First-principles data

Task: estimate the optB86b-vdW result for tetragonal AgK₅O₂S [P4/mmm].
Answer: net magnetic moment μ 0.00 μ_B/atom

Task: estimate the r2SCAN+rVV10 result for tetragonal SnIn₂ZnAs₄ [I4̄2m].
Answer: net magnetic moment μ 0.00 μ_B/atom

Q: What does PBE0 give for rhombohedral HfCaBr₆ [R3̄]?
A: The net magnetic moment μ is 0.00 μ_B/atom.

Task: estimate the r²SCAN result for monazite-type bismuth orthoarsenate.
Answer: net magnetic moment μ 0.00 μ_B/atom

Q: What does HSE06 give for orthorhombic GaLaTe₂ [Pmc2₁]?
A: The net magnetic moment μ is 0.00 μ_B/atom.

Q: What does r²SCAN give for LiCa2CuN2 [P42/mnm]?
A: The net magnetic moment μ is 0.00 μ_B/atom.

Q: What does r2SCAN+rVV10 give for α-Zn2V2O7 [C2/c]?
A: The net magnetic moment μ is 0.00 μ_B/atom.

Q: What does r²SCAN give for monoclinic Ti₂Si₂O₇ [C2/m]?
A: The net magnetic moment μ is 0.00 μ_B/atom.

Task: estimate the r²SCAN result for tetragonal Zn₃Pd [I4/mmm].
Answer: net magnetic moment μ 0.00 μ_B/atom

Q: What does r2SCAN+rVV10 give for orthorhombic PtRb₂S₂ [Immm]?
A: The net magnetic moment μ is 0.00 μ_B/atom.

Task: estimate the r²SCAN result for olivine-type ScLiSiO₄.
Answer: net magnetic moment μ 0.00 μ_B/atom

Q: What does r²SCAN give for scheelite calcium wolframate?
A: The net magnetic moment μ is 0.00 μ_B/atom.

Task: estimate the r2SCAN+rVV10 result for orthorhombic RhLaSe₃ [Pnma].
Answer: net magnetic moment μ 0.00 μ_B/atom

Q: What does r2SCAN+rVV10 give for orthorhombic AuSi [Imma]?
A: The net magnetic moment μ is 0.00 μ_B/atom.

Q: What does HSE06 give for KVO2(TeO4)·H2O [P21/c]?
A: The net magnetic moment μ is 0.00 μ_B/atom.

Q: What does B3LYP give for tetragonal CdCu₂SiTe₄ [I4̄2m]?
A: The net magnetic moment μ is 0.00 μ_B/atom.